Simulation summary

[transition-state theory on r2SCAN+rVV10 (no better than guessing on published processes)] bare Cu(111) vs. methylated amorphous SiO2 standing in for SiOCH, σ(Si-CH3) = 2.8 nm⁻², σ(OH) = 1.4 nm⁻², initial uptake of bis(cyclopentadienyl)ruthenium after the inhibitor pyridine (100 Pa; a layer with a one-molecule gap in each cell wherever it stays), precursor gas at 10 Pa (remark: this method missed its lab check on sticking probabilities; first steps on ideal surfaces, not a film's selectivity; one patch of a glass that a learned potential made; the slab may have a lower form; this approach missed its lab check on selectivity; uptake on Cu(111) is rough; uptake on SiOCH may be too low): log10 of the uptake rate on Cu(111) over that on SiOCH (150 °C) = 7.0, log10 of the uptake rate on Cu(111) over that on SiOCH (250 °C) = 4.9, log10 of the uptake rate on Cu(111) over that on SiOCH (350 °C) = 11.1